SevenNet-0+D3(BJ) (machine-learned potential) run on ScLaSb2O6 (No. 160) finished: V/N = 17.9 A^3/atom
DFT (PBEsol) run on 15R-SiC finished: direction-averaged hole mass mh (harmonic mean) = 0.619 m₀ [lab value: SiC (phase not stated): hole mass = 1 m_e]